Calculated properties

crystal, symmetry, case, theory, remark, result
"α-quartz SiO2(10-10) with 7.6 vicinal silanols per nm², after adsorbing 6.1 HF per nm²", -, "periodic surface cell, 1.31 nm² in area", r2SCAN+rVV10, -, highest occupied level of the slab's upper half (relative to vacuum) -8.09 eV; lowest unoccupied level of the slab's upper half (relative to vacuum) -1.60 eV
RhAl (rhodium aluminide), No. 221, "iodine interstitial, energetically preferred site, I surrounded by 2 Al and 4 Rh, off-site Al host atoms, with respect to the isolated I2 molecule", r2SCAN+rVV10 on rescaled r2SCAN geometries, "not checked against measurements; the small cell strains the interstitial, raising its energy", solution energy (without zero-point energy) 12.49 eV; solution energy (with zero-point energy from r2SCAN) 12.52 eV
gaseous AgCl(NH3), -, name: amminechlorosilver, G0W0@ωB97X-D3(BJ)//ωB97X-D3(BJ), not checked against measurements, "binding energy of occupied level 7 (counted from the highest, with levels of like energy grouped) 22.2 eV; binding energy of occupied level 8 (counted from the highest, with levels of like energy grouped) 30.1 eV"
Ti (titanium), No. 194, substitutional palladium dopant, r2SCAN, not checked against measurements, solution energy (against bulk Pd) -0.83 eV
H_O in a-InAlO (In:Al = 2:1), -, -, HSE06, a learned potential made the glass; not checked against measurements, "standard deviation over sites of the reaction energy per H of filling the vacancy from H2 gas (charge 0 when empty and +1 when filled, Fermi level at the conduction band minimum) 0.24 eV; standard deviation over sites of the reaction energy per H of filling the vacancy from H2 gas (charge +2 when empty and +1 when filled, Fermi level at the conduction band minimum) 0.47 eV"
pristine Al(111), -, "ordered monolayer of the phosphonic acid C6H7O3P (R-PO(OH)2 → RPO3H* + ½ H2, R = phenyl), grafting density 4.84 molecules/nm², 2 per simulation cell", rev-vdW-DF2, -, mean number of bonds to the surface 2 per molecule; mean bond length from the molecule's O to the surface's Al 1.96 Å
InAlP2, No. 115, manganese dopant on an aluminum site, DD-RSH-CAM, this method missed its lab check on levels, zero phonon line (electron capture at charge 0) 2.11 eV; relaxation energy (electron capture at charge 0) 0.13 eV; mean phonon energy (electron capture at charge 0) 34 meV; lower bound on the Huang Rhys factor (electron capture at charge 0) 3.8; classical barrier to nonradiative capture (electron capture at charge 0) 7.43 eV; emission peak if radiative (electron capture at charge 0) 1.98 eV
gas-phase ligand-exchange reaction MoH(O)2Br + SiH4 → MoH2(O)2 + SiH3Br, -, -, ωB97M-V//ωB97X-D3(BJ), not checked against measurements, reaction enthalpy at 298 K 65.0 kJ/mol; Gibbs energy of reaction at 100 °C and 1 bar 62.6 kJ/mol; Gibbs energy of reaction at 200 °C and 1 bar 61.9 kJ/mol; Gibbs energy of reaction at 300 °C and 1 bar 61.2 kJ/mol; Gibbs energy of reaction at 400 °C and 1 bar 60.5 kJ/mol
wurtzite AlN, P63mc, "Ta on Al's site, charge 0, spin 1, about C3v symmetry, nucleus: Al with 4 N at 1.87 to 1.91 Å, 3.31 Å from the atom with the most spin, mean of 3 alike", DD-PBE0 on HSE06 geometries, "the sign means little, as η is near 1", quadrupole coupling eQVzz/h of ²⁷Al 2.70 MHz
amorphous In-Ga-Zn-O (In:Ga:Zn = 1:2:1), -, "O atom (bonded to 2 In and 2 Zn; 2.98 Å from the defect) at an O vacancy holding two H (charge +2; as one H on metal and a hydroxyl; the missing O was bonded to 2 Ga and 1 Zn; nearest metals Ga at 1.7 Å, Zn at 2.1 Å, Ga at 2.9 Å, Ga at 3.1 Å and Zn at 3.3 Å)", r2SCAN, such values missed their lab check; a learned potential made the glass; includes a lasting rearrangement of the glass, quadrupole coupling C_Q of ¹⁷O 1.83 MHz; field-gradient asymmetry η 0.73
polar o-ZrO2 co-doped on the cation sublattice with Ge (6.25%) and Sn (6.25%), -, "fully relaxed at zero stress, one Zr28Ge2Sn2O64 special quasirandom structure, uniform switching path that exchanges the polar and spacer layers", r2SCAN, the same calculation in r2SCAN+rVV10 missed its lab check; real films switch at far lower fields, intrinsic coercive field from the path's steepest slope (forward) 3.0 MV/cm; intrinsic coercive field from the path's steepest slope (backward) 3.4 MV/cm
cubic SrTiO3 (Pm-3m) with a 6.25% Ta fraction on the Ti sublattice (1.0×10²¹ cm⁻³), -, "periodic neutral impurities, r2SCAN lattice of the undoped host, spin-orbit coupling neglected", LAK on r2SCAN geometries, not checked against measurements; forms that distort the whole host were lower, "dopant scattering potential for electrons (rms matrix element times cell volume, between states 0.80 Å⁻¹ apart and 0.09 eV from the band edge) 4 eV Å³"
amorphous In-Ga-Zn oxide (In:Ga:Zn = 5:1:6), -, "O atom (of a hydroxyl; neighbours In at 2.23 Å (which has 6 O), In at 2.30 Å (6 O), In at 2.48 Å (6 O); H at 0.974 Å; 0.97 Å from the defect) at interstitial H (charge +1; as a hydroxyl; nearest metals In at 2.6 Å, Zn at 2.7 Å, In at 2.8 Å, In at 2.8 Å and Ga at 2.9 Å)", r2SCAN, such values missed their lab check; a learned potential made the glass, quadrupole coupling C_Q of ¹⁷O -5.70 MHz; field-gradient asymmetry η 0.39
β-gallium sesquioxide, No. 12, "gold dopant on a gallium site, 6-coordinate Ga site, mean Ga–O bond length 2.00 Å, spin-only moments 1 μB (charge -1) and 0 μB (charge -2)", DD-r2SCAN, it has rearranged away from the named sites; the host also self-traps holes; such values missed their lab check, vertical emission energy if radiative (hole capture at charge -2) 2.59 eV
in-plane F diffusion in the Σ5 (210)/[001] symmetric tilt GB of BCC Mo, -, -, r2SCAN, this method missed its lab check, migration barrier of the interstitial F (along [001]) 0.55 eV; migration barrier of the interstitial F (along [1-20]) 1.78 eV
amorphous In-Ga-Zn oxide (In:Ga:Zn = 10:1:1), -, "O atom (bonded to 2 In, 1 Ga and 1 Zn; 3.37 Å from the defect) at an O vacancy (charge 0; the missing O was bonded to 3 In and 1 Ga; nearest metals Ga at 1.5 Å, In at 2.2 Å, In at 2.2 Å, In at 2.8 Å and In at 3.6 Å)", r2SCAN, such values missed their lab check; a learned potential made the glass; the structure isn't a minimum in HSE06; includes a lasting rearrangement of the glass, quadrupole coupling C_Q of ¹⁷O 2.03 MHz; field-gradient asymmetry η 0.39
fluorine interstitial close to the amorphous Al2O3/amorphous InGaZnO4 interface, -, "distance to interface 1 = 0.2 Å, in a-Al2O3, CN(Al) = 2 at q = +1, CN(Al) = 3 at q = -1", HISS, one site in one model; shallow levels aren't counted; includes a wider rearrangement of the stack; the defect moves or rebonds away from this site, stable charge with the Fermi level at the VBM of amorphous InGaZnO4 1 e; stable charge with the Fermi level at the CBM of amorphous InGaZnO4 -1 e
gaseous Zn(OiPr), -, name: isopropoxozinc, G0W0@ωB97X-D3(BJ)//ωB97X-D3(BJ), not checked against measurements, "binding energy of occupied level 1 (counted from the highest, with levels of like energy grouped) 8.3 eV; binding energy of occupied level 2 (counted from the highest, with levels of like energy grouped) 9.5 eV; binding energy of occupied level 3 (counted from the highest, with levels of like energy grouped) 9.8 eV; binding energy of occupied level 4 (counted from the highest, with levels of like energy grouped) 10.4 eV; binding energy of occupied level 5 (counted from the highest, with levels of like energy grouped) 12.6 eV; binding energy of occupied level 6 (counted from the highest, with levels of like energy grouped) 13.3 eV"
NiSi2 (nickel disilicide), No. 225, "additional atom of cobalt, on a Ni site, having kicked out the Ni atom", PBEsol, not checked against measurements; a lower pair with a displaced host atom isn't counted; the real crystal may never be dilute in its defects, "formation energy relative to that of Co's most stable site (extreme Ni-rich limit, where a native defect costs no energy) 1.59 eV; formation energy relative to that of Co's most stable site (extreme Si-rich limit, where a native defect costs no energy) 3.01 eV; formation energy relative to that of Co's most stable site (chemical potentials midway between their two extremes) 2.30 eV"
Nb2N (niobium subnitride), No. 162, "vacancy-assisted manganese migration, Nb-site substitutional–vacancy pair, vacancy also on the Nb site", RPBE on r2SCAN geometries, -, magnetic moment of Mn (at the transition state) 1.94 μB
MgO(100) surface without adsorbates, -, "reaction WF6 → WF5* + F* (dissociative adsorption), slab model with a 1.41 nm² lateral cell", HSE06-D3(BJ)//r2SCAN+rVV10, r2SCAN+rVV10 missed its lab check on barriers, activation barrier (from the adsorbed state) 1.31 eV; transition-state energy (relative to the separated reactants) -1.05 eV; reverse barrier 2.28 eV
ZrSi2, Cmcm, "Na on Si's site, the lowest of the inequivalent sites", RPBE on r2SCAN geometries, not checked against measurements, solution energy (against bulk Na and bulk Si) 1.91 eV
MgF2(110) surface, -, "reaction Mg* + F* + Hacnac(g) → Mg(acnac)* + HF(g) (acnac = 4-iminopent-2-en-2-olate) at a top Mg atom (originally bonded to 5 F), periodic surface cell, 1.58 nm² in area", HSE06-D3(BJ)//r2SCAN+rVV10, not checked against measurements, reaction energy of the ligand's uptake -0.25 eV
reaction SiOC(CH3)(CHC(CH3)(O))* → acac* + Si* on Sc/Si-terminated ScSi(010) (axes c < a < b), -, acac: acetylacetonate, harmonic transition-state theory on RPBE//rev-vdW-DF2, -, "log10 of the forward rate constant in s⁻¹ (200 °C) 11.8; log10 of the forward rate constant in s⁻¹ (300 °C) 12.0; log10 of the forward rate constant in s⁻¹ (400 °C) 12.2; log10 of the backward rate constant in s⁻¹ (300 °C, per site at unit coverages) 1.6"